Computed values

According to MS2, monoclinic Al₇P₆Sb (space group Cm) (remark: doubtful) has a mean electron mass of 0.33 electron masses. According to DFT (LDA), cubic silver tetracyanoborate (space group P-43m) has a mean electron mass of 2.95 electron masses. According to DFT-PBEsol, monoclinic ordered In₀.₁₂₅Al₀.₈₇₅As₀.₈₇₅Sb₀.₁₂₅ (space group Cm) (remark: doubtful) has a mean electron mass of 0.35 electron masses. According to mTASK, monoclinic Pb₂Te₃ (space group C2/c) (remark: doubtful) has a mean electron mass of 0.47 electron masses. According to DFT-r2SCAN, In2Y2B3N7 (space group Imm2) has a mean electron mass of 0.36 electron masses. According to HSE06+D3, FeN3O3Br (space group P63mc) (remark: doubtful) has a mean electron mass of 7.00 electron masses. According to MGGAC, Ag2Al2S3Te (space group C2) has a mean electron mass of 0.28 electron masses. At the rVV10 level, triclinic C₃₄H₂₀F₄O₂ (space group P-1) (P = 3 GPa) (remark: doubtful) shows a mean electron mass of 1.83 electron masses.